Calculated properties

r2SCAN+SOC run on MoRu4Al3 (I4/mmm) finished: electronic DOS in a window of about ±0.2 eV centered on the Fermi energy = 0.353 states/eV per atom
HSEsol run on Ti2NbGe6 (C222), (001) surface, 6.7 Å film finished: electronic DOS in a window of about ±0.2 eV centered on the Fermi energy = 0.650 states/eV per atom
mTASK run on Mg₆InGa₅ (010) (C2/m), 19.3 Å film finished: electronic DOS in a window of about ±0.2 eV centered on the Fermi energy = 0.332 states/eV per atom
rev-vdW-DF2 run on Hf₆In₂N (P3̄m1) finished: electronic DOS in a window of about ±0.2 eV centered on the Fermi energy = 0.899 states/eV per atom
hybrid DFT (HSE06) run on NbRu₃ (100) (I4/mmm), 5.8 Å film finished: electronic DOS in a window of about ±0.2 eV centered on the Fermi energy = 0.912 states/eV per atom
DFT (r2SCAN) run on Nb8Sn (I4/mmm) finished: electronic DOS in a window of about ±0.2 eV centered on the Fermi energy = 1.084 states/eV per atom
rev-vdW-DF2 run on Zr₂AuGe₂ (P4/mbm) finished: electronic DOS in a window of about ±0.2 eV centered on the Fermi energy = 0.382 states/eV per atom
hybrid DFT (HSE06) run on PdGaAl (100) (I4mm), 10.0 Å film finished: electronic DOS in a window of about ±0.2 eV centered on the Fermi energy = 0.200 states/eV per atom
DFT (LDA) run on ScRhPtZn (F4̄3m) finished: electronic DOS in a window of about ±0.2 eV centered on the Fermi energy = 0.477 states/eV per atom, average vF = 3.707 10⁵ m/s
hybrid DFT (HSE06) run on TiTaB₃ (001) (Cmcm), 9.2 Å film finished: electronic DOS in a window of about ±0.2 eV centered on the Fermi energy = 0.248 states/eV per atom
hybrid DFT (HSE06) run on VW8 (I4/mmm), (110) surface, 6.6 Å film finished: electronic DOS in a window of about ±0.2 eV centered on the Fermi energy = 0.687 states/eV per atom
DFT-PBEsol run on Ti₃Cu₄Ge₂ (101̄0) (P6̄2m), 15.9 Å film finished: electronic DOS in a window of about ±0.2 eV centered on the Fermi energy = 0.614 states/eV per atom
rev-vdW-DF2 run on Mo₂VS₃Se₃ (Cm), 2D sheet, 1 layer finished: electronic DOS in a window of about ±0.2 eV centered on the Fermi energy = 0.517 states/eV per atom
DFT (LDA) run on RuRhAlSi (F4̄3m) finished: electronic DOS in a window of about ±0.2 eV centered on the Fermi energy = 0.299 states/eV per atom, average vF = 3.999 10⁵ m/s
r2SCAN+D4 run on La5GaSe4 (I4/m), (100) surface, 14.4 Å film finished: electronic DOS in a window of about ±0.2 eV centered on the Fermi energy = 0.496 states/eV per atom
DFT (LDA) run on BaIr2 (P4332), (001) surface, 10.0 Å film finished: electronic DOS in a window of about ±0.2 eV centered on the Fermi energy = 0.695 states/eV per atom
DFT-PBEsol run on Hf₂MnIn (110) (P4/mmm), 6.6 Å film finished: electronic DOS in a window of about ±0.2 eV centered on the Fermi energy = 1.053 states/eV per atom
hybrid DFT (HSE06) run on Ir₃Co (100) (Imm2), 5.4 Å film finished: electronic DOS in a window of about ±0.2 eV centered on the Fermi energy = 0.522 states/eV per atom, spin polarisation near the Fermi level = -0.79 %, largest local spin magnetic moment μ_spin = 2.459 Bohr magnetons
MS-PBEl run on AuAg₂Sn (100) (I4̄m2), 4.3 Å film (remark: doubtful) finished: electronic DOS in a window of about ±0.2 eV centered on the Fermi energy = 0.326 states/eV per atom
hybrid DFT (HSE06) run on Mg₂ZrTi (110) (P4mm), 6.3 Å film finished: electronic DOS in a window of about ±0.2 eV centered on the Fermi energy = 0.892 states/eV per atom
hybrid DFT (HSE06) run on Sc₂Au₃In (101̄0) (P3̄m1), 4.1 Å film finished: electronic DOS in a window of about ±0.2 eV centered on the Fermi energy = 0.463 states/eV per atom
DFT (r2SCAN) run on Ta₅Mo (101̄0) (P3̄m1), 12.0 Å film finished: electronic DOS in a window of about ±0.2 eV centered on the Fermi energy = 1.209 states/eV per atom
DFT-PBEsol run on Sr₆MgAg (100) (I4/mmm), 14.3 Å film finished: electronic DOS in a window of about ±0.2 eV centered on the Fermi energy = 1.125 states/eV per atom
DFT-PBEsol run on HfTa₂NbN₄ (112̄0) (P3m1), 6.0 Å film finished: electronic DOS in a window of about ±0.2 eV centered on the Fermi energy = 0.546 states/eV per atom
DFT (LDA) run on FePt2Zn (P4/mmm), (110) surface, 9.8 Å film finished: electronic DOS in a window of about ±0.2 eV centered on the Fermi energy = 0.743 states/eV per atom, spin polarisation near the Fermi level = -45.77 %, largest local spin magnetic moment μ_spin = 2.954 Bohr magnetons
DFT-PBEsol run on Pt₂GaSi (001) (P2₁/m), 6.2 Å film finished: electronic DOS in a window of about ±0.2 eV centered on the Fermi energy = 0.389 states/eV per atom
DFT (r2SCAN) run on LaYCo₂ (010) (Amm2), 6.0 Å film finished: electronic DOS in a window of about ±0.2 eV centered on the Fermi energy = 1.049 states/eV per atom
hybrid DFT (HSE06) run on Ni₂AuCu₈ (001) (C2/m), 16.5 Å film finished: electronic DOS in a window of about ±0.2 eV centered on the Fermi energy = 0.279 states/eV per atom
DFT (r2SCAN) run on LaZnAl (100) (C2/m), 7.6 Å film finished: electronic DOS in a window of about ±0.2 eV centered on the Fermi energy = 0.750 states/eV per atom
LDA+SOC run on elemental gallium (Ga) (Cmcm), (010)-oriented surface, 8.0 Å film finished: electronic DOS in a window of about ±0.2 eV centered on the Fermi energy = 0.514 states/eV per atom
r2SCAN+SOC run on PuRu₂Si₂ (I4/mmm) finished: electronic DOS in a window of about ±0.2 eV centered on the Fermi energy = 0.847 states/eV per atom, largest local spin magnetic moment μ_spin = 4.861 Bohr magnetons, maximum absolute local orbital moment = 1.644 Bohr magnetons
DFT-PBEsol run on RhCu₃Ga₃ (0001) (P6₃/m), 8.2 Å film finished: electronic DOS in a window of about ±0.2 eV centered on the Fermi energy = 0.360 states/eV per atom